We ran PBEsol on SnZr8 [I4/mmm, tetragonal] and found that its ΔHf is -0.19 eV per atom.